Calculated properties

BiSn4Te2Se (P2/m) / r2SCAN+rVV10 / average volume per atom 30.0 Å3/atom
orthorhombic Fe3Zn13 (Amm2) / r²SCAN / maximum spin moment within an atomic sphere 2.75 μB
triclinic La4Co3MnO12 (P-1) / r2SCAN+U / m* of holes at 9° from the normal to (100) 0.28 m0 / effective mass of holes at 9° to the b-axis 0.48 m0 / effective mass of holes at 2° to the ab-plane normal 1.9 m0
Ag3SiP7 (P21/m) / r²SCAN / hole effective mass along b 0.40 m0 / hole effective mass at 4° from [10−1] 0.67 m0 / hole effective mass at 5° from [101] 1.9 m0
orthorhombic lithium orthogermanate (Cmcm) / r²SCAN / rigidity modulus 53.8 GPa / Young modulus 135 GPa / Poisson ratio 0.25 / calculated density 3.19 g/cm^3 / hydrostatic bulk modulus 90.6 GPa / A^U 0.05
Mg6NiBi2 (P-62m) / r²SCAN / average Mg Bader charge 1.45 e / average Ni Bader charge -4.54 e / average Bi Bader charge -2.08 e
orthorhombic Mo3CrB4 (Amm2) / r²SCAN / real part of the dielectric constant at a wavelength of 633 nm -3.4 / absorptive part ε_2 of the complex permittivity for 633 nm light 23
Pt2FeGe (Fmmm) / r²SCAN / germanium 4p occupation number per atom 2.9 / germanium 4p band centre (filled states only, Fermi level at zero) -5.26 eV